Calculated properties

* Rb2MnClF4 (P4/mmm): HSE06 hybrid DFT maximum local magnetic moment 3.21 μ_B, J_s 0.00 T, ferromagnetic stabilization energy relative to the lowest competing magnetic order -64 meV per magnetic atom
* tetragonal TiFeCo4Si2 (#141): r2SCAN meta-GGA maximum local magnetic moment 3.10 μ_B, J_s 1.03 T, absolute DOS spin polarization at E_F 100 %, ferromagnetic stabilization energy relative to the lowest competing magnetic order 111 meV per magnetic atom
* monoclinic BaFe2O4 (#7): r²SCAN+U maximum local magnetic moment 3.69 μ_B, J_s 0.00 T, ferromagnetic stabilization energy relative to the lowest competing magnetic order -321 meV per magnetic atom; vs lab value: BaFe2O4 (Cmc21): ordered moment = 4.58 μB (for Fe)
* monoclinic La2YMnO6 (#14): r²SCAN+rVV10 (remark: the magnetic order is undecided) maximum local magnetic moment 3.26 μ_B, J_s 0.34 T, ferromagnetic stabilization energy relative to the lowest competing magnetic order 0.1 meV per magnetic atom